Zr<sub>4</sub>GeC<sub>2</sub>S [P-6m2, #187] by PET-OMAD-S (machine-learned potential) => G<sub>VRH</sub> 95.83 GPa, aggregate Young's modulus Y (VRH) 236.8 GPa, elastic tensor component C<sub>11</sub> 254.7 GPa, elastic tensor component C<sub>12</sub> 87.01 GPa, elastic tensor component C<sub>13</sub> 96.23 GPa, elastic tensor component C<sub>33</sub> 278.3 GPa
Hf3Ir2RhAl3 [P-62m] by MACE-MPA-0 (machine-learned potential) => G<sub>VRH</sub> 50.75 GPa, aggregate Young's modulus Y (VRH) 138.5 GPa, elastic tensor component C<sub>11</sub> 262.3 GPa, elastic tensor component C<sub>12</sub> 140.0 GPa, elastic tensor component C<sub>13</sub> 162.4 GPa, elastic tensor component C<sub>33</sub> 161.2 GPa
Al<sub>6</sub>PAs<sub>5</sub> [R3, #146] by PET-OMAD-S+D3(BJ) (machine-learned potential) => G<sub>VRH</sub> 35.70 GPa, aggregate Young's modulus Y (VRH) 92.16 GPa, elastic tensor component C<sub>11</sub> 125.7 GPa, elastic tensor component C<sub>12</sub> 55.68 GPa, elastic tensor component C<sub>13</sub> 37.39 GPa, elastic tensor component C<sub>33</sub> 148.8 GPa
Ba2Sr3Au2O8 [Fmm2] by SevenNet-l3i5+D3(BJ) (machine-learned potential) => G<sub>VRH</sub> 32.58 GPa, aggregate Young's modulus Y (VRH) 86.63 GPa, highest zone-center phonon frequency of the computed cell 550.7 cm^-1, mixing energy relative to Ba<sub>5</sub>Au<sub>2</sub>O<sub>8</sub> and Sr<sub>5</sub>Au<sub>2</sub>O<sub>8</sub> in the I4/mmm structure 2.674 meV per atom, polycrystalline Poisson's ratio ν (Hill average) 0.329, v<sub>L</sub> (polycrystal) 4.214 km s⁻¹
Sr<sub>3</sub>Au<sub>2</sub>In<sub>7</sub> [C2/m, #12] by PET-MAD-S 1.6 (machine-learned potential) => G<sub>VRH</sub> 20.68 GPa, aggregate Young's modulus Y (VRH) 54.07 GPa, polycrystalline Poisson's ratio ν (Hill average) 0.307, v<sub>L</sub> (polycrystal) 3.133 km s⁻¹, transverse sound velocity v<sub>t</sub> of the polycrystalline aggregate 1.652 km s⁻¹, Debye temperature from elastic constants 184.1 K
PdAsN [P2<sub>1</sub>3, #198] by PET-MAD-S 1.6 (machine-learned potential) => G<sub>VRH</sub> 79.83 GPa, aggregate Young's modulus Y (VRH) 202.9 GPa, highest zone-center phonon frequency of the computed cell 669.5 cm^-1, mixing energy relative to PdN<sub>2</sub> and PdAs<sub>2</sub> in the Pa-3 structure 142.9 meV per atom, polycrystalline Poisson's ratio ν (Hill average) 0.271, v<sub>L</sub> (polycrystal) 5.646 km s⁻¹
In<sub>3</sub>Al<sub>3</sub>N<sub>5</sub>As [Cm, #8] by PET-OMat-S (machine-learned potential) => G<sub>VRH</sub> 50.89 GPa, aggregate Young's modulus Y (VRH) 132.2 GPa, highest zone-center phonon frequency of the computed cell 640.1 cm^-1, polycrystalline Poisson's ratio ν (Hill average) 0.299, estimated Vickers hardness (empirical correlation) 7.685 GPa, v<sub>L</sub> (polycrystal) 5.783 km s⁻¹
ordered ZnS<sub>0.2</sub>Te<sub>0.8</sub> [Imm2, #44] by Stillinger-Weber (force field) => G<sub>VRH</sub> 26.56 GPa, aggregate Young's modulus Y (VRH) 70.66 GPa, polycrystalline Poisson's ratio ν (Hill average) 0.330, v<sub>L</sub> (polycrystal) 4.391 km s⁻¹, transverse sound velocity v<sub>t</sub> of the polycrystalline aggregate 2.210 km s⁻¹, Debye temperature from elastic constants 247.3 K
NiPtAg<sub>4</sub>Cu<sub>10</sub> [Pm, #6] by EAM (force field) => G<sub>VRH</sub> 31.29 GPa, aggregate Young's modulus Y (VRH) 86.40 GPa, highest zone-center phonon frequency of the computed cell 260.0 cm^-1, mixing energy relative to NiAg<sub>2</sub>Cu<sub>5</sub> and PtAg<sub>2</sub>Cu<sub>5</sub> in the R3m structure 0.189 meV per atom, polycrystalline Poisson's ratio ν (Hill average) 0.381, v<sub>L</sub> (polycrystal) 3.999 km s⁻¹
ordered Ba<sub>0.75</sub>Sr<sub>0.25</sub>PtTe [C2/m, #12] by DFT-PBEsol => G<sub>VRH</sub> 27.66 GPa, aggregate Young's modulus Y (VRH) 72.73 GPa, highest zone-center phonon frequency of the computed cell 170.2 cm^-1, mixing energy relative to BaPtTe and SrPtTe in the P63/mmc structure 3.790 meV per atom, polycrystalline Poisson's ratio ν (Hill average) 0.315, v<sub>L</sub> (polycrystal) 3.373 km s⁻¹
RbBr [R3m, #160] by DFT-PBEsol => G<sub>VRH</sub> 6.38 GPa, aggregate Young's modulus Y (VRH) 16.57 GPa, elastic tensor component C<sub>11</sub> 19.37 GPa, elastic tensor component C<sub>12</sub> 9.87 GPa, elastic tensor component C<sub>13</sub> 9.65 GPa, elastic tensor component C<sub>33</sub> 26.89 GPa [experiment: RbBr (Fm-3m): Young's modulus = 17 GPa (polycrystal, 298 K); RbBr (rock salt, Fm-3m): shear modulus = 6.46 GPa (single crystal, 295 K, Hill average of single-crystal constants, ultrasonic pulse)]
Sc<sub>4</sub>RhAu<sub>2</sub>Ag [R-3m, #166] by SevenNet-0 (machine-learned potential) => G<sub>VRH</sub> 11.30 GPa, aggregate Young's modulus Y (VRH) 32.60 GPa, elastic tensor component C<sub>11</sub> 120.7 GPa, elastic tensor component C<sub>12</sub> 91.36 GPa, elastic tensor component C<sub>13</sub> 81.12 GPa, elastic tensor component C<sub>33</sub> 104.2 GPa
KNa2YBrCl5 [P1] by PET-MAD-S 1.6 (machine-learned potential) => G<sub>VRH</sub> 7.50 GPa, aggregate Young's modulus Y (VRH) 19.83 GPa, highest zone-center phonon frequency of the computed cell 264.4 cm^-1, mixing energy relative to KNa<sub>2</sub>YCl<sub>6</sub> and KNa<sub>2</sub>YBr<sub>6</sub> in the R3 structure -1.876 meV per atom, polycrystalline Poisson's ratio ν (Hill average) 0.322, v<sub>L</sub> (polycrystal) 3.408 km s⁻¹
LaNiCuAl2 [P4/nmm] by SevenNet-0 (machine-learned potential) => G<sub>VRH</sub> 22.72 GPa, aggregate Young's modulus Y (VRH) 62.70 GPa, elastic tensor component C<sub>11</sub> 121.2 GPa, elastic tensor component C<sub>12</sub> 52.68 GPa, elastic tensor component C<sub>13</sub> 81.15 GPa, elastic tensor component C<sub>33</sub> 118.4 GPa
ordered Cd<sub>0.75</sub>Zn<sub>0.25</sub>S<sub>0.75</sub>Te<sub>0.25</sub> [Cm, #8] by DFT-PBEsol => G<sub>VRH</sub> 18.08 GPa, aggregate Young's modulus Y (VRH) 48.97 GPa, polycrystalline Poisson's ratio ν (Hill average) 0.354, v<sub>L</sub> (polycrystal) 3.955 km s⁻¹, transverse sound velocity v<sub>t</sub> of the polycrystalline aggregate 1.879 km s⁻¹
Mg<sub>4</sub>In<sub>2</sub>AsPN<sub>8</sub> [Pm, #6] by DFT-PBEsol => G<sub>VRH</sub> 72.78 GPa, aggregate Young's modulus Y (VRH) 187.1 GPa, highest zone-center phonon frequency of the computed cell 876.5 cm^-1, mixing energy relative to Mg<sub>2</sub>InPN<sub>4</sub> and Mg<sub>2</sub>InAsN<sub>4</sub> in the Pmn21 structure 4.220 meV per atom, polycrystalline Poisson's ratio ν (Hill average) 0.285, v<sub>L</sub> (polycrystal) 7.277 km s⁻¹